compound	space group	functional	V/N [Å^3/atom]
cubic CuZr2Te4	Fd-3m, No. 227	r²SCAN+rVV10	28
Bi6O5F8	P1	r2SCAN meta-GGA	15
triclinic CaLa2CrO6	P-1, No. 2	r²SCAN+U	13
triclinic Co(SO4)2	P1, No. 1	r²SCAN+U	13
Ba3EuRu2O9	P63/mmc	r2SCAN meta-GGA	15
Sr2MgAg2Zn	Ibam	r2SCAN meta-GGA	27
Ba2CaMnN4	Pbca	r2SCAN meta-GGA	18
NaTl2GaF6	Fm-3m	r2SCAN meta-GGA	15
tetragonal Sr2Pb2EuCu3O8	P4/mmm, No. 123	r²SCAN+U	14
monoclinic Na2Pb3Cl8	C2/m, No. 12	r²SCAN+rVV10	29
RbLi3Cd4F12	Im-3	r2SCAN meta-GGA	13
tetragonal Cs3Ca2I2Cl5	I4/mmm, No. 139	r²SCAN+rVV10	36
InCrVF6	P312	r²SCAN+U	16
SrLa2MgRh	P4/mmm	r2SCAN meta-GGA	34
Cs2RuO3	P-62c	r²SCAN+rVV10	27
monoclinic Na2Ca2NpO6	C2/m, No. 12	r2SCAN meta-GGA	15
tetragonal Ag5CuCl8	I-4, No. 82	r²SCAN+U+rVV10	22
monoclinic TlIn2Br4	C2/m, No. 12	r²SCAN+rVV10	36
orthorhombic Cs2FeTe2	Ibam, No. 72	r²SCAN+rVV10	41
CsCuBeS2	Cmme	r2SCAN meta-GGA	22
tetragonal VNi15Al4	P4/mmm, No. 123	r2SCAN meta-GGA	11
rhombohedral Sc2TiVO6	R3, No. 146	r²SCAN+U	11
tetragonal YSc15Zr4	P4/mmm, No. 123	r2SCAN meta-GGA	25
hexagonal CsLiMoO4	P63, No. 173	r2SCAN meta-GGA	19
orthorhombic Au2CuIn	Pmmn, No. 59	r2SCAN meta-GGA	17
trigonal BaPtPuO6	P-31c, No. 163	r2SCAN meta-GGA	16
cubic Cs2CuScCl6	Fm-3m, No. 225	r²SCAN+rVV10	26
cubic Rb2SeBr6	Fm-3m, No. 225	r²SCAN+rVV10	32
hexagonal YAgSn	P63mc, No. 186	r2SCAN meta-GGA	24
monoclinic La6Ru2PdBr3	C2/m, No. 12	r²SCAN+rVV10	29
monoclinic RbTlFe2I8	C2/m, No. 12	r²SCAN+U+rVV10	43
tetragonal Mn2Fe4Al2C	P4/mmm, No. 123	r2SCAN meta-GGA	12